Simulation summary

Crystal	Case	Functional	Remark	Result
hydroxylated SiO2(101) in the α-cristobalite phase with 4.9 single (Q³) silanol sites per nm²	bis(cyclopentadienyl)ruthenium adsorbed, lateral cell area: 1.63 nm²	transition-state theory on HSE06-D3(BJ)//r2SCAN+rVV10	not checked against measurements	kB T² d ln k_des/dT for molecular desorption at 250 °C 0.76 eV; log10[k_des,mol (s⁻¹)] at 150 °C 7.4; log10[k_des,mol (s⁻¹)] at 250 °C 9.2; log10[k_des,mol (s⁻¹)] at 350 °C 10.3; log10[k_des,mol (s⁻¹)] at 450 °C 11.2
bare W(110)	MoCl5 adsorbed on a full inhibitor layer of pinacolborane (bound by HBpin → BC6H12O2* + ½ H2; 2.7 per nm²), 1.48 nm² cell	transition-state theory on rev-vdW-DF2//r2SCAN+rVV10	not checked against measurements; each molecule is taken to wait as the bound ion; it binds more strongly between the inhibitors; the adsorbed precursor is ionized, so this holds only at about one per cell; with estimated vibrations	kB T² d ln k_des/dT for molecular desorption at 400 °C 1.66 eV; log10[k_des,mol (s⁻¹)] at 250 °C 0.8; log10[k_des,mol (s⁻¹)] at 400 °C 4.4; log10[k_des,mol (s⁻¹)] at 550 °C 6.6
a-HfO2 with an OH site density of 6.7 sites/nm²	(cyclopentadienyl)tris(dimethylamido)hafnium adsorbed on a full inhibitor layer of 1-hexyne (bound by BuCCH + OH* → C6H9* + H2O; 5.0 per nm²), less one molecule per cell,, lateral cell area: 1.19 nm²	transition-state theory on r2SCAN+rVV10	not checked against measurements; one patch of a glass that a learned potential made; with estimated vibrations	kB T² d ln k_des/dT for molecular desorption at 250 °C 0.75 eV; log10 of the pre-exponential factor for molecular desorption in s⁻¹ at 250 °C 19.1; log10[k_des,mol (s⁻¹)] at 150 °C 10.1; log10[k_des,mol (s⁻¹)] at 250 °C 11.8; log10[k_des,mol (s⁻¹)] at 350 °C 13.0
bare TiN(100)	MoO2Cl2 adsorbed on a full inhibitor layer of octylphosphonic acid (bound by OctPO3H2 → PC8H18O3* + ½ H2; 5.0 per nm²), less one molecule per cell,, 1.78 nm² cell	transition-state theory on optB88-vdW//r2SCAN+rVV10	not checked against measurements; its electronic state is in doubt; with estimated vibrations	kB T² d ln k_des/dT for molecular desorption at 400 °C 0.87 eV; log10[k_des,mol (s⁻¹)] at 250 °C 8.0; log10[k_des,mol (s⁻¹)] at 400 °C 9.9; log10[k_des,mol (s⁻¹)] at 550 °C 11.1